Simulation summary

[r²SCAN on r²SCAN+rVV10 geometries] amorphous Al2O3 with 7.2 F per nm², surface Al atom (bonded to 2 F and 2 O, and to N of the adsorbate; 0.8 Å below the adsorbate-free surface's top heavy atom) beside intact adsorbed SiMe2(NMe2)2, coverage 0.90 per nm² (remark: one small patch, and a learned potential made the glass; the surface is metastable, as it has a lower form): Al Bader charge (ground state) = 2.50 e, Bader atomic charge q(Al) in the core-hole final state, hole charge counted = 2.94 e
[r²SCAN] wurtzite AlN (P63mc), Y on Al's site next to interstitial H, charge -1, atom: Al with 1 H at 1.76 Å and 4 N at 1.88 to 1.96 Å, 1.8 Å from the defect: net Bader charge on Al in the ground state = 2.41 e, Bader charge difference Δq of Al (defective minus pristine crystal) = 0.01 e
[r²SCAN on r²SCAN+rVV10 geometries] bare Al(111), surface Al atom (bonded to 7 Al, and to F of the adsorbate; 0.3 Å above the adsorbate-free surface's top heavy atom) beside intact adsorbed WF6, coverage 0.91 per nm² (remark: partly dissociated, with a bond stretched by over 18%; at best metastable, as a reacted form is lower): Al Bader charge (ground state) = 0.68 e, Bader atomic charge q(Al) in the core-hole final state, hole charge counted = -0.48 e
[r²SCAN on r²SCAN+rVV10 geometries] clean Cu(100), Al atom (in C2H6Al; bonded to 2 C, and to 4 Cu of the surface) of the adsorbed product of the step AlMe3 → AlMe2* + Me*, adsorbate coverage of 0.99 per nm² (remark: the product may have lower forms): Al Bader charge (ground state) = 1.97 e, Bader atomic charge q(Al) in the core-hole final state, hole charge counted = 1.14 e, extra electrons in the adsorbate's Bader volumes with the core hole relative to the ground state (overestimate of charge transfer) = 1.55